Calculated properties

At the perturbation theory (r²SCAN) level, BaSrMgP2 (Cmc21) shows an ε∞ (AMSET input) of 7.4.

At the perturbation theory (r²SCAN) level, h-YInO3 shows an ε∞ (AMSET input) of 4.1.

According to perturbation theory (r²SCAN), Ga2SbP (I-42d) (temperature: 300, bands: hse06, carriers: electrons, doping: 19) has an ε∞ (AMSET input) of 12.2.

At the perturbation theory (r²SCAN) level, the magnesium cadmium selenide MgCd2Se3 (Cmc2_1, orthorhombic) (temperature: 600, bands: hse06, carriers: electrons, doping: 19) shows an ε∞ (AMSET input) of 5.5.